| formula | case | method | remark | result |
|---|---|---|---|---|
| hydrogenated amorphous silicon (a-Si:H) containing 10% hydrogen (H12Si108 supercell) | one Ne atom, bottleneck of one simulation cell, 9-membered Si ring, centred 2.25 Å from the closest atom of the pristine glass, closest contact Ne···Si 2.47 Å | transition-state theory on r2SCAN+rVV10 | not checked against measurements; a learned potential made the glass; uncertain by an order of magnitude or more; a real film may be far more permeable | cell-specific log10 permeability (mol/(m s Pa), dilute gas, T = 25 °C) -58.6; cell-specific log10 permeability (mol/(m s Pa), dilute gas, T = 200 °C) -42.0; cell-specific log10 permeability (mol/(m s Pa), dilute gas, T = 400 °C) -33.6 |
| amorphous In-Ga-Zn oxide (In:Ga:Zn = 3:1:1) | O atom (neighbours Ga at 1.82 Å (which has 5 O), In at 2.04 Å (5 O), In at 2.12 Å (6 O); 2.85 Å from the defect) at interstitial H (charge -1; as H on metal; nearest metals In at 2.0 Å, In at 2.0 Å, In at 2.8 Å, In at 2.9 Å and In at 3.0 Å) | r2SCAN ΔSCF | not checked against measurements; a learned potential made the glass; usually not the lowest form at this charge; includes a lasting rearrangement of the glass; without the cell's charged background, about 0.2 eV higher per unit of positive charge | O 1s XPS binding energy shift vs. the mean over O atoms in the defect-free film -0.16 eV |